Simulation summary

the aqueous equilibrium [VF6]⁻ + F⁻ ⇌ [VF7]²⁻ by ωB97M-V/SMD//B3LYP-D4 with 12 explicit outer waters plus a DLPNO-CCSD(T) correction found without them (remark: the same calculation in ωB97M-V/SMD missed its lab check; the method's mean absolute error on like measurements is 2.3 log units) => log10 of the binding constant at 25 °C -11.8